Simulation summary

transition-state theory on r²SCAN+rVV10 gives the reaction Ru(tmm)(CO)3 → Ru(tmm)(CO)2* + CO* (Ru(tmm)(CO)3 = tricarbonyl(trimethylenemethane)ruthenium) at a full inhibitor layer of methanesulfonic acid (bound by MeSO3H → CH3SO3* + ½ H2; 5.6 per nm²) on TiN (100), bare (in-plane cell area 1.78 nm², pressure of the gas 10 Pa) (remark: not checked against measurements; a surface atom is drawn up, over an unknown barrier; from a constrained structure, not a true saddle; its electronic state is in doubt; with estimated vibrations) a log10 of the prefactor of the reaction from the adsorbed state in s⁻¹ (250 °C) of 11.3 and a log10 of the rate constant of the reaction from the adsorbed state in s⁻¹ (250 °C) of -45.7.